OFR2 gives tetragonal Ta4Zr2TiHfGe4 (#99) (+2% uniaxial deformation along [100]) a mean density of states in a window of roughly ±0.4 eV centred on EF of 0.534 states/eV per atom.
SevenNet-0 (machine-learned potential) predicts that Hg3S2Te (P63mc) has a cell volume per atom of 30.2 A^3/atom.
HSE06+D3(BJ) predicts that trigonal Nb2Sn2PtS10 (#164) has a mean density of states in a window of roughly ±0.4 eV centred on EF of 0.205 states/eV per atom.
HSE06 gives orthorhombic AgSbS (#62) a theoretical energy gap of 0.85 eV.
EAM (force field) gives tetragonal Ni12Pd3Fe (#123) a single-crystal elastic constant C44 of 97.12 GPa, a Hill-averaged Poisson ratio of 0.321, a polycrystalline longitudinal sound velocity of 5.059 km/s, a transverse wave speed cT in a polycrystalline solid of 2.596 km/s and a θD from elastic constants of 380.5 K.
optB88-vdW gives rhombohedral Pd3Te8 (#148) (+2.4% strain along the [0001] axis, no transverse cell relaxation) a mean density of states in a window of roughly ±0.4 eV centred on EF of 0.551 states/eV per atom.
HSE06 predicts that tetragonal Ag5Hf (#123) has a theoretical energy gap of 0.00 eV.
vdW-DF-cx predicts that trigonal Re2W2S3Te5 (#156) has a mean density of states in a window of roughly ±0.4 eV centred on EF of 0.441 states/eV per atom, a spin polarisation of the electronic states near the Fermi level of 4.40 % and a largest on-site spin moment of 0.221 μ_B.